Within SevenNet-l3i5 (machine-learned potential), AlC₂GeZr₄ (P6̄m2, hexagonal) is found to have a mean atomic volume of 17.2 A^3/atom.